Calculated properties

Ba2AuIn3Al4 (space group #115), neutral nitrogen at an interstitial site (N_i), 30-atom simulation cell, with respect to the elemental phases by r2SCAN+D4 → ΔEf -0.6 eV
wurtsalt ZnZrN2 (space group P3m1), (11-20) surface, 9.8 Å film by DFT-LDA → computed lowest direct band-gap energy E_dir 2.333 eV
ScCoGe, (10-10)-oriented film, ca. 11 Å thick, in the ordered crystal's own setting, outermost Sc sites occupied by Hf by HSE06 hybrid DFT → computed band gap 0.0 eV
MgLaYAg (space group P4mm), (110) surface, 10.6 Å film by SevenNet-0 (machine-learned potential) → E_surf 0.6 J/m^2
NiAsO2 (space group #1) by DFT (PBEsol) (remark: not the ground state; doubtful: the moment doesn't fit the electron count, so bands are partly filled on this k-mesh) → N(E) within ~0.4 eV of EF 0.391 states/eV per atom, spin polarization P close to the Fermi level -19.07 %, maximum local spin moment 0.792 Bohr magnetons
Zn2Si3O8 (space group #12), nitrogen at the oxygen position (N_O) (site 1 of 4), 1 out of 24 by DFT (PBEsol) → computed width of the largest electronic gap close to EF 2.430 eV, computed HOMO-LUMO gap 0.638 eV
HfNiAl (space group #189), neutral missing nickel atom (v_Ni) (9-fold site), calculated in a cell of 27 atoms by DFT (PBEsol) → N(E) within ~0.4 eV of EF 0.554 states/eV per atom
Ta4NbSe4 (space group #87) by r2SCAN meta-GGA → N(E) within ~0.4 eV of EF 0.482 states/eV per atom, excess enthalpy over a mechanical mixture of I4/m Nb5Se4 and I4/m Ta5Se4 19.96 meV atom⁻¹
SnGe2Si7 (space group Imm2), Ga substituting for Si (site 4 of 7), 1 in 35 by optB86b-vdW (remark: doubtful: it includes the strain energy of another functional's geometry) → substitutional energy 0.2 eV
Ta6Al7, (10-11)-oriented film, around 13 Å in thickness by r2SCAN meta-GGA → computed band gap 0.0 eV
Ca2Ta2O7 (space group #12), molybdenum at the tantalum position (Mo_Ta), 1 out of 6 by r2SCAN+D3(BJ)-ATM (remark: doubtful: differences from other cells or methods may come from unequal k-meshes, smearings or other settings) → maximum local spin moment 0.510 Bohr magnetons
AuAg4Zn4 (space group #139), (110) surface plane, 18.6-Å-thick slab by SevenNet-0 (machine-learned potential) → E_surf 0.8 J/m^2
In5AlN4As2 (space group #156), cadmium at the indium position (Cd_In) (site 1 of 5), 1 out of 15 by DFT (PBEsol) → N(E) within ~0.4 eV of EF 0.190 states/eV per atom
WTiSiC3 (space group #156), (11-20) surface plane, 7.9-Å-thick slab by DFT (PBEsol) → work function 4.2 eV
Rh5Cu (space group #123) by SOGGA (remark: doubtful: it includes the strain energy of another functional's geometry) → E_f 0.1 eV atom⁻¹
La6C2BiSb (space group #225) by HSE06 hybrid DFT → N(E) within ~0.4 eV of EF 0.581 states/eV per atom, G_VRH 43.39 GPa, VRH-averaged elastic modulus E 107.0 GPa, excess enthalpy over a mechanical mixture of Pm-3m La3CSb and Pm-3m La3CBi 0.853 meV atom⁻¹, polycrystalline Poisson's ratio ν (Hill average) 0.233, polycrystalline longitudinal elastic wave velocity vl 4.210 km/s